Calculated properties

Crystal, System, Functional, Remark, Lattice thermal conductivity perpendicular to the c axis at 300 K [W/m-K], Lattice contribution to the thermal conductivity in the c direction at 300 K [W/m-K]
4H-SiC, "As substituting for C, 4H polytype, hexagonal (h) C site, charge +1, no free-carrier scattering, 1e20 defects/cm³", PBEsol (partly with r2SCAN force constants) + T-matrix and Boltzmann transport, the same calculation in r2SCAN missed its lab check on dopants that give free carriers; the defect's scattering is probably a little low, 180, 161